Relaxed structures from a DFT study of Cl on Te's site at the Zn core of the 30° Shockley partial in ZnTe (F-43m)

They can include metastable forms and reference structures, such as a clean host or a free molecule. Learned potentials proposed many of the starting structures, and made any amorphous part.

The defect in the dipole's cell (ClTe287Zn288, charge -3), relaxed in r2SCAN:
576
Lattice="23.1802 -21.2111 1.0321 21.8721 21.2111 -1.1864 0 0 17.2967" pbc="T T T"
Zn 14.381 11.014 -0.469
Zn 29.395 11.069 -0.527
Te 14.407 13.68 -0.461
Te 29.39 13.697 -0.489
Te 16.93 6.588 -0.404
Te 24.461 6.613 -0.367
Zn 19.431 7.469 -0.366
Zn 26.953 7.5 -0.43
Te 19.415 10.123 -0.39
Te 26.914 10.148 -0.439
Zn 21.915 11.013 -0.385
Te 21.925 13.663 -0.353
Zn 16.922 14.543 -0.369
Zn 24.424 14.563 -0.385
Te 24.463 17.209 -0.305
Zn 19.498 18.089 -0.259
Zn 14.734 0.346 -0.013
Zn 27.443 -3.079 0.1
Te 17.422 -3.987 0.163
Te 32.585 -3.874 0.222
Zn 32.569 -6.538 0.341
Te 15.003 -7.523 0.357
Zn 12.473 -3.081 0.353
Zn 10.017 -6.631 0.593
Te 10 -4.022 0.644
Te 40.163 -4.014 0.75
Zn 35.116 -3.018 0.674
Zn 5.092 -3.086 0.814
Te 42.843 -0.464 0.917
Te 5.182 -0.436 0.933
Zn 40.382 0.441 0.986
Zn 2.736 0.463 1.038
Te 35.176 -0.384 1.087
Te 40.552 3.091 1.223
Zn 5.513 3.984 1.278
Zn 35.582 4.095 1.46
Te 35.656 6.718 1.453
Zn 8.106 7.486 1.473
Te 10.687 2.979 1.559
Te 33.125 3.259 1.586
Zn 30.668 7.573 1.605
Te 30.648 10.204 1.619
Zn 13.17 3.908 1.707
Te 13.151 6.582 1.658
Te 28.203 6.626 1.727
Zn 15.653 7.464 1.741
Te 15.648 10.127 1.704
Zn 25.666 11.031 1.731
Zn 28.158 14.583 1.69
Zn 28.285 3.971 1.806
Te 20.705 6.604 1.804
Zn 23.201 7.487 1.794
Te 23.17 10.137 1.774
Zn 18.152 11.005 1.766
Te 18.173 13.66 1.793
Te 25.664 13.676 1.765
Zn 20.677 14.548 1.814
Te 30.825 -0.451 1.907
Te 18.286 3.072 1.861
Te 25.799 3.084 1.876
Zn 20.776 3.952 1.88
Te 20.729 17.198 1.896
Zn 23.233 18.106 1.87
Zn 11.169 0.304 1.978
Zn 25.983 0.438 2.021
Te 23.5 -0.45 2.066
Zn 18.495 0.428 2.078
Zn 23.66 -3.093 2.236
Te 16.046 -0.471 2.156
Te 26.152 -18.097 2.292
Zn 21.173 -17.215 2.335
Te 21.171 -3.977 2.261
Te 28.717 -3.971 2.296
Zn 16.165 -3.108 2.33
Zn 31.217 -3.033 2.312
Te 21.249 -14.567 2.405
Te 28.754 -14.566 2.4
Zn 23.751 -13.68 2.379
Te 23.773 -11.029 2.394
Zn 18.773 -10.144 2.44
Zn 26.278 -10.148 2.406
Te 18.748 -7.504 2.41
Te 26.264 -7.499 2.363
Zn 21.237 -6.62 2.354
Zn 28.77 -6.615 2.408
Zn 16.279 -13.658 2.511
Te 31.302 -11.052 2.489
Te 16.284 -11.022 2.527
Te 33.822 -7.485 2.528
Zn 13.753 -6.652 2.535
Te 13.713 -4.032 2.483
Zn 33.807 -10.157 2.59
Zn 33.077 0.77 2.564
Zn 11.28 -10.157 2.69
Te 11.265 -7.531 2.728
Zn 36.34 -6.636 2.734
Te 36.4 -3.984 2.81
Zn 8.809 -3.099 2.85
Zn 38.924 -3.112 2.924
Te 6.306 -3.995 2.95
Te 8.86 -0.472 3.083
Te 39.119 -0.464 3.12
Zn 6.44 0.486 3.088
Zn 44.073 0.452 3.102
Te 1.483 -0.448 3.185
Zn 36.615 0.385 3.247
Te 6.774 3.116 3.444
Zn 39.284 3.978 3.395
Te 36.814 3.066 3.529
Zn 9.364 3.93 3.632
Zn 34.405 7.576 3.637
Te 9.351 6.6 3.659
Te 11.879 10.134 3.742
Zn 31.974 4.134 3.794
Te 31.906 6.755 3.768
Zn 11.872 7.456 3.801
Zn 29.4 11.064 3.8
Te 29.391 13.695 3.838
Te 14.506 3.054 3.925
Te 16.934 6.597 3.921
Zn 26.954 7.507 3.892
Te 19.415 10.127 3.931
Te 26.914 10.152 3.885
Zn 14.387 11.007 3.86
Zn 21.916 11.014 3.939
Te 14.413 13.666 3.871
Zn 24.424 14.563 3.938
Te 29.539 3.082 3.95
Zn 16.998 3.94 4.005
Zn 24.538 3.963 4.028
Te 24.462 6.613 3.955
Zn 19.434 7.474 3.96
Te 21.925 13.664 3.968
Zn 16.922 14.543 3.959
Te 24.462 17.209 4.013
Zn 29.695 0.398 4.134
Te 22.053 3.079 4.056
Zn 19.494 18.093 4.071
Te 19.769 -0.455 4.249
Te 27.2 -0.447 4.218
Zn 22.237 0.434 4.213
Te 12.353 -0.497 4.307
Zn 14.787 0.425 4.308
Te 24.929 -3.977 4.417
Zn 19.905 -3.098 4.416
Zn 27.429 -3.082 4.431
Te 22.403 -18.108 4.487
Zn 24.917 -17.211 4.464
Te 24.998 -14.558 4.537
Te 22.496 -7.505 4.521
Zn 24.994 -6.621 4.514
Te 17.433 -3.991 4.492
Te 32.599 -3.863 4.536
Te 17.506 -14.582 4.648
Zn 19.997 -13.688 4.575
Zn 27.516 -13.681 4.566
Te 20.018 -11.039 4.595
Te 27.542 -11.022 4.575
Zn 22.514 -10.152 4.556
Zn 30.06 -10.147 4.645
Te 30.067 -7.479 4.585
Zn 17.489 -6.627 4.577
Zn 12.455 -3.108 4.635
Zn 15.03 -10.153 4.705
Te 15.011 -7.524 4.688
Zn 32.571 -6.53 4.658
Te 12.534 -11.006 4.844
Zn 10.023 -6.651 4.915
Zn 33.216 0.72 4.91
Te 10.002 -4.034 4.983
Zn 35.159 -3.08 4.99
Te 40.164 -4.017 5.081
Zn 5.092 -3.088 5.131
Te 42.822 -0.461 5.249
Te 5.189 -0.439 5.24
Zn 40.343 0.438 5.318
Zn 10.045 0.306 5.405
Zn 2.743 0.463 5.352
Te 35.508 -0.496 5.465
Te 40.533 3.088 5.538
Zn 5.528 3.978 5.619
Zn 35.625 4.042 5.714
Te 10.582 2.973 5.801
Te 35.669 6.678 5.761
Zn 8.114 7.466 5.831
Te 33.174 3.211 5.926
Zn 13.133 3.825 6.041
Te 13.125 6.528 5.984
Te 28.199 6.631 6.049
Zn 30.666 7.576 5.951
Te 15.642 10.1 6.03
Te 30.647 10.207 5.955
Zn 28.147 14.576 6.016
Zn 28.278 3.977 6.085
Te 20.707 6.604 6.129
Zn 15.629 7.433 6.068
Zn 23.203 7.485 6.117
Te 23.168 10.135 6.099
Zn 18.147 10.99 6.091
Zn 25.664 11.026 6.057
Te 18.176 13.646 6.115
Te 25.656 13.669 6.09
Zn 20.679 14.544 6.137
Te 18.294 3.073 6.191
Te 25.793 3.086 6.196
Zn 20.783 3.952 6.208
Te 20.739 17.195 6.216
Zn 23.242 18.106 6.192
Te 31.086 -0.366 6.281
Te 23.477 -0.455 6.398
Zn 18.506 0.427 6.395
Zn 25.947 0.438 6.357
Te 16.053 -0.464 6.472
Te 26.161 -18.099 6.618
Te 21.168 -3.981 6.59
Te 28.745 -3.943 6.613
Zn 16.154 -3.106 6.641
Zn 23.656 -3.097 6.564
Zn 31.243 -2.978 6.617
Zn 21.155 -17.22 6.656
Te 21.243 -14.57 6.727
Te 28.758 -14.573 6.732
Zn 23.745 -13.679 6.7
Te 23.773 -11.027 6.717
Zn 26.279 -10.14 6.728
Te 18.746 -7.509 6.738
Te 26.274 -7.488 6.685
Zn 21.234 -6.624 6.68
Zn 28.783 -6.593 6.724
Zn 16.281 -13.673 6.826
Te 31.303 -11.067 6.825
Zn 18.771 -10.15 6.765
Te 33.819 -7.489 6.85
Te 13.699 -4.014 6.8
Te 16.284 -11.035 6.852
Zn 33.804 -10.159 6.915
Zn 13.75 -6.634 6.852
Zn 11.278 -10.15 7.028
Te 11.265 -7.524 7.063
Zn 36.342 -6.664 7.071
Te 36.403 -4.019 7.158
Zn 8.766 -3.062 7.154
Te 6.286 -4.007 7.274
Zn 38.918 -3.125 7.256
Zn 6.477 0.398 7.41
Zn 44.082 0.45 7.416
Te 8.87 -0.506 7.541
Te 39.138 -0.477 7.493
Te 1.495 -0.448 7.505
Zn 36.675 0.462 7.633
Zn 39.307 3.984 7.723
Te 6.76 3.063 7.781
Te 36.83 3.105 7.863
Zn 9.35 3.8 7.978
Te 9.36 6.52 8.002
Zn 34.418 7.528 7.95
Zn 31.947 4.054 8.092
Te 31.919 6.696 8.087
Zn 11.86 7.443 8.12
Te 11.874 10.123 8.064
Zn 29.395 11.067 8.129
Te 16.929 6.587 8.244
Zn 26.953 7.498 8.22
Te 26.912 10.147 8.211
Zn 14.388 10.984 8.185
Te 14.425 13.64 8.198
Te 29.388 13.695 8.162
Te 14.489 3.014 8.252
Te 29.498 3.112 8.265
Zn 16.97 3.927 8.321
Te 24.461 6.612 8.282
Zn 19.429 7.469 8.281
Te 19.413 10.124 8.257
Zn 21.913 11.013 8.263
Te 21.923 13.664 8.295
Zn 16.932 14.526 8.281
Zn 24.422 14.564 8.263
Te 24.461 17.21 8.342
Zn 29.716 0.469 8.366
Te 22.059 3.078 8.384
Zn 24.547 3.963 8.355
Zn 19.512 18.087 8.392
Te 12.335 -0.551 8.502
Te 27.233 -0.442 8.512
Zn 22.231 0.433 8.55
Te 19.761 -0.455 8.58
Zn 14.732 0.346 8.635
Te 24.938 -3.972 8.739
Zn 19.897 -3.099 8.741
Zn 27.441 -3.08 8.747
Te 22.396 -18.11 8.806
Zn 24.91 -17.213 8.782
Te 22.501 -7.503 8.845
Zn 25 -6.618 8.837
Te 17.422 -3.989 8.812
Te 24.991 -14.559 8.858
Zn 20 -13.687 8.9
Zn 27.507 -13.678 8.886
Te 20.021 -11.039 8.92
Te 27.537 -11.02 8.896
Zn 22.517 -10.15 8.88
Te 30.06 -7.475 8.906
Zn 17.482 -6.628 8.901
Te 32.58 -3.881 8.856
Te 17.511 -14.578 8.974
Zn 15.024 -10.162 9.025
Zn 30.052 -10.137 8.962
Te 15.003 -7.528 9.007
Zn 32.567 -6.544 8.979
Zn 12.472 -3.08 9.002
Te 12.536 -11.043 9.165
Zn 10.015 -6.631 9.246
Te 9.999 -4.022 9.293
Zn 35.118 -3.072 9.293
Te 40.188 -4.034 9.396
Zn 5.089 -3.086 9.461
Te 42.857 -0.468 9.578
Te 5.18 -0.436 9.582
Zn 40.392 0.435 9.643
Te 35.265 -0.446 9.693
Zn 2.733 0.463 9.686
Te 40.541 3.082 9.869
Zn 5.512 3.984 9.926
Zn 35.611 3.997 10.072
Te 35.665 6.643 10.097
Zn 8.105 7.486 10.121
Te 10.686 2.979 10.207
Te 33.141 3.191 10.249
Te 13.151 6.58 10.308
Zn 30.674 7.557 10.259
Te 30.649 10.192 10.271
Zn 28.155 14.585 10.337
Zn 13.17 3.906 10.356
Te 28.204 6.624 10.378
Zn 15.655 7.457 10.395
Zn 23.198 7.488 10.44
Te 15.651 10.119 10.364
Te 23.168 10.138 10.422
Zn 18.155 10.999 10.419
Zn 25.663 11.032 10.378
Te 18.178 13.653 10.449
Te 25.661 13.676 10.413
Te 18.284 3.071 10.509
Te 25.803 3.083 10.526
Zn 20.773 3.952 10.527
Zn 28.289 3.969 10.453
Te 20.702 6.604 10.452
Zn 20.681 14.546 10.466
Zn 23.238 18.106 10.522
Te 30.882 -0.43 10.579
Zn 11.168 0.304 10.626
Te 20.734 17.196 10.551
Te 23.507 -0.451 10.718
Zn 18.492 0.427 10.725
Zn 25.993 0.437 10.673
Te 16.043 -0.473 10.804
Te 26.151 -18.098 10.94
Te 21.171 -3.981 10.91
Te 28.726 -3.965 10.943
Zn 23.66 -3.095 10.886
Zn 31.225 -3.023 10.943
Zn 21.162 -17.22 10.985
Te 28.753 -14.566 11.048
Zn 23.746 -13.681 11.027
Te 23.772 -11.031 11.043
Te 26.268 -7.496 11.011
Zn 21.235 -6.625 11.002
Zn 16.163 -3.11 10.978
Te 21.243 -14.572 11.053
Zn 16.271 -13.684 11.15
Te 31.302 -11.051 11.137
Zn 18.767 -10.155 11.087
Zn 26.278 -10.146 11.054
Te 18.746 -7.513 11.058
Zn 28.775 -6.611 11.053
Te 13.712 -4.035 11.131
Zn 33.242 0.653 11.11
Te 16.279 -11.045 11.174
Zn 33.807 -10.159 11.238
Te 33.823 -7.484 11.173
Zn 13.751 -6.655 11.183
Zn 11.279 -10.163 11.34
Te 11.264 -7.536 11.377
Zn 36.35 -6.672 11.38
Te 36.437 -4.018 11.421
Zn 8.806 -3.098 11.498
Te 6.304 -3.994 11.598
Zn 38.961 -3.141 11.566
Te 8.859 -0.471 11.731
Zn 6.44 0.488 11.735
Te 39.139 -0.492 11.788
Te 1.489 -0.449 11.84
Zn 36.637 0.307 11.806
Zn 44.08 0.452 11.756
Zn 39.272 3.946 12.044
Te 6.775 3.118 12.091
Te 36.803 2.975 12.2
Zn 9.365 3.932 12.28
Te 9.352 6.602 12.308
Zn 34.415 7.546 12.265
Zn 31.993 4.093 12.45
Te 31.916 6.719 12.417
Zn 11.873 7.458 12.45
Te 11.88 10.138 12.391
Zn 29.397 11.066 12.442
Zn 26.949 7.508 12.537
Te 26.912 10.153 12.531
Zn 14.387 11.009 12.516
Te 14.413 13.672 12.532
Te 29.389 13.696 12.483
Te 14.506 3.053 12.574
Te 29.542 3.081 12.604
Te 16.934 6.595 12.574
Te 24.459 6.614 12.602
Zn 19.435 7.472 12.61
Te 19.416 10.125 12.584
Zn 21.916 11.013 12.589
Te 21.927 13.663 12.62
Zn 16.927 14.535 12.613
Zn 24.426 14.563 12.588
Te 22.05 3.079 12.702
Zn 16.998 3.939 12.655
Zn 24.535 3.964 12.673
Te 24.465 17.208 12.664
Zn 19.5 18.092 12.725
Zn 29.716 0.399 12.798
Te 19.766 -0.458 12.895
Te 27.222 -0.446 12.87
Zn 22.232 0.434 12.857
Te 12.352 -0.497 12.955
Zn 14.786 0.425 12.956
Te 22.404 -18.108 13.134
Zn 24.919 -17.209 13.112
Te 17.431 -3.995 13.139
Te 24.934 -3.975 13.065
Zn 19.903 -3.1 13.063
Zn 27.437 -3.082 13.079
Te 24.999 -14.555 13.184
Zn 19.987 -13.701 13.222
Zn 27.518 -13.676 13.213
Te 20.013 -11.049 13.243
Te 27.547 -11.016 13.222
Zn 22.51 -10.156 13.204
Te 22.496 -7.507 13.169
Te 30.078 -7.465 13.232
Zn 17.486 -6.632 13.223
Zn 24.995 -6.621 13.162
Te 32.612 -3.833 13.179
Te 17.495 -14.607 13.295
Zn 15.027 -10.163 13.347
Zn 30.066 -10.137 13.292
Te 15.009 -7.532 13.334
Zn 32.585 -6.517 13.303
Zn 12.454 -3.108 13.283
Te 12.536 -11.031 13.486
Zn 35.181 -3.12 13.547
Zn 33.195 0.71 13.466
Zn 10.021 -6.65 13.561
Te 10.001 -4.033 13.63
Te 40.169 -4.022 13.744
Zn 5.093 -3.086 13.78
Cl 35.7 -0.753 13.795
Te 42.818 -0.459 13.906
Te 5.194 -0.437 13.89
Zn 2.749 0.466 14.003
Zn 40.352 0.47 13.958
Zn 10.045 0.307 14.053
Te 40.539 3.106 14.195
Zn 5.531 3.981 14.267
Zn 35.608 4.034 14.333
Te 10.583 2.974 14.449
Te 35.67 6.668 14.406
Zn 8.117 7.471 14.479
Te 33.183 3.17 14.604
Te 13.125 6.531 14.633
Zn 30.662 7.58 14.581
Te 30.646 10.209 14.593
Zn 13.134 3.827 14.689
Zn 28.271 3.981 14.733
Te 28.197 6.633 14.693
Zn 15.629 7.437 14.72
Te 15.642 10.106 14.684
Te 23.169 10.134 14.748
Zn 18.148 10.991 14.743
Zn 25.664 11.026 14.705
Te 25.657 13.669 14.739
Zn 28.148 14.578 14.662
Te 18.294 3.071 14.84
Te 25.788 3.087 14.84
Te 20.708 6.603 14.778
Zn 23.203 7.485 14.765
Te 18.177 13.648 14.771
Zn 20.68 14.543 14.788
Zn 23.244 18.106 14.843
Te 31.122 -0.369 14.949
Zn 20.782 3.951 14.856
Te 20.739 17.195 14.869
Te 23.471 -0.456 15.039
Zn 18.504 0.426 15.042
Zn 25.938 0.44 14.996
Te 16.052 -0.465 15.12
Te 21.168 -3.982 15.236
Zn 23.656 -3.098 15.21
Te 26.165 -18.096 15.265
Zn 21.168 -17.212 15.304
Zn 23.749 -13.675 15.347
Te 26.279 -7.484 15.332
Zn 21.234 -6.625 15.327
Te 28.755 -3.939 15.262
Zn 16.153 -3.107 15.288
Zn 31.255 -2.984 15.286
Te 21.246 -14.565 15.375
Te 28.761 -14.569 15.38
Te 23.776 -11.023 15.365
Zn 18.77 -10.151 15.411
Zn 26.283 -10.136 15.375
Te 18.746 -7.511 15.385
Zn 28.789 -6.59 15.373
Te 13.699 -4.016 15.446
Zn 16.282 -13.675 15.468
Te 31.306 -11.059 15.472
Te 16.282 -11.038 15.498
Te 33.817 -7.474 15.499
Zn 13.75 -6.636 15.497
Zn 33.807 -10.151 15.562
Zn 11.279 -10.152 15.663
Te 11.265 -7.526 15.705
Zn 36.326 -6.611 15.707
Te 36.362 -3.938 15.786
Zn 8.768 -3.06 15.802
Te 6.288 -4.006 15.923
Zn 38.894 -3.13 15.9
Te 39.085 -0.461 16.106
Zn 6.481 0.4 16.06
Zn 44.088 0.455 16.065
Te 8.873 -0.505 16.19
Te 1.498 -0.448 16.153
Te 6.761 3.066 16.43
Zn 39.351 4.035 16.386
Te 36.841 3.237 16.544
Zn 9.352 3.803 16.626
Te 9.361 6.524 16.649
Zn 34.41 7.546 16.586
Zn 36.844 0.664 16.745
Zn 31.925 4.087 16.736
Te 31.91 6.72 16.722
Te 11.874 10.131 16.711
Zn 11.861 7.449 16.767
Te 14.49 3.015 16.901
Te 29.489 3.115 16.908
Zn 29.692 0.471 17.005
Te 22.057 3.078 17.032
Zn 16.971 3.927 16.97
Zn 24.545 3.963 17.003
Te 27.213 -0.442 17.149
Te 12.337 -0.551 17.151
Te 19.759 -0.455 17.226
Zn 22.228 0.433 17.194
Zn 24.918 -17.21 17.43
Te 24.939 -3.971 17.386
Zn 19.897 -3.098 17.388
Te 22.403 -18.106 17.454
Te 24.994 -14.557 17.506
Zn 20.017 -13.669 17.55
Zn 27.51 -13.676 17.534
Te 27.539 -11.018 17.544
Zn 22.523 -10.143 17.528
Te 22.503 -7.498 17.492
Zn 17.483 -6.625 17.548
Zn 25.002 -6.616 17.484
Te 17.523 -14.541 17.626
Te 20.027 -11.025 17.568
Zn 30.055 -10.134 17.611
Te 30.062 -7.471 17.557
Zn 15.025 -10.156 17.67
Te 12.534 -11.029 17.805
